crystal & symmetry & case & method & result \\
\hline
CuHfSi & Pnma & - & DFT (r2SCAN) & ΔE_f -0.64 eV/atom \\
Cr2PdO6 & Pnnm & - & PBEsol+DMFT at 600 K & magnetic-ion share of the DMFT DOS at the gap edge where that share is smaller (0 if gapless or if a wide band sets the gap) 0.00 % \\
A15 niobium-germanium(111) slab & - & - & DFT (r2SCAN) & surface energy per unit area 2.03 J/m² \\
Zn4Ni4Sr3(121) slab & Immm & spin polarisation off & DFT (r2SCAN) & surface energy per unit area 0.80 J/m² \\